one-shot HSE06 on r²SCAN+rVV10 orbitals and geometries run on a free-standing (110) film of 6 cation layers cut from tetragonal (P42/nmc) ZrO2, indexed on a 3.6 × 3.6 × 5.2 Å cell, with 1 H2O taken up on each face per 26 Å² cell (remark: not checked against measurements; it may have no barrier to the lower form; sensitive to the arrangement of H; only metastable; the k-mesh can miss a band edge) finished: ionization energy of the surface with the higher vacuum level = 7.60 eV, IP (surface with the lower vacuum level) = 7.52 eV, EEA on the high-vacuum-level side of the film = 2.10 eV, EEA on the low-vacuum-level side of the slab = 2.02 eV, theoretical band gap (counting any surface states) = 5.50 eV